C interstitial near the SiO2/Si(001) interface (model 2), 1.3 Å into the Si from interface 1, bonded to 3 Si at charge +1, bonded to 3 Si at charge -2 | HISS (remark: one site in one model; shallow levels aren't counted; includes a wider rearrangement of the stack; the defect moves or rebonds away from this site) | stable charge state at the Si VBM 1 e | defect charge state with the Fermi level at the Si conduction band edge 0.00 e